{"compound": "rhombohedral Be2Zn5S4Se3", "space_group": "No. 160", "method": "DFT (r2SCAN)", "frequency of the lowest Γ-point optical mode (negative values denote imaginary frequencies) [cm^-1]": 35.92, "directionally averaged lattice thermal conductivity κL at 300 K [W m-1 K-1]": 10.68, "κ_lat ⊥ c at 300 K [W m-1 K-1]": 12.33, "phonon thermal conductivity along the c-axis at 300 K [W m-1 K-1]": 7.358, "average κL at 300 K (isotopically pure) [W m-1 K-1]": 11.13}
{"compound": "cubic TaRuRhGa", "space_group": "No. 216", "system": "lattice parameters set to ZrRuRhGa values", "method": "hybrid DFT (HSE06)", "frequency of the lowest Γ-point optical mode (negative values denote imaginary frequencies) [cm^-1]": 121.2}